Calculated properties

With r2SCAN, we obtain for Hf$_4$PtPd (No. 123) an electronic DOS in a window of about ±0.2 eV centered on the Fermi energy of 0.536 states/eV per atom.